First-principles data

Task: estimate the transition-state theory on r2SCAN+rVV10 result for HfCl4 adsorbed on a full inhibitor layer of 3-hexyne (bound by hexyne → C6H9* + ½ H2; 3.4 per nm²), less one molecule per cell, on bare W(110) (1.48 nm² cell, gas at 10 Pa) (remark: not checked against measurements; with estimated vibrations).
Answer: log10(equilibrium coverage) of the molecularly adsorbed species at 250 °C, as a fraction of sites and with reactions neglected -7.5

Q: What does transition-state theory on HSE06-D3(BJ)//r2SCAN+rVV10 give for RuO4 adsorbed on a full inhibitor layer of CF3COOH (bound by CF3COOH + OH* → C2O2F3* + H2O; 3.4 per nm²) on amorphous SiO2 with 4.1 OH per nm² (1.45 nm² cell, gas at 10 Pa) (remark: not checked against measurements; one patch of a glass that a learned potential made; the slab has a lower form; with estimated vibrations)?
A: The log10(equilibrium coverage) of the molecularly adsorbed species at 250 °C, as a fraction of sites and with reactions neglected is -8.5.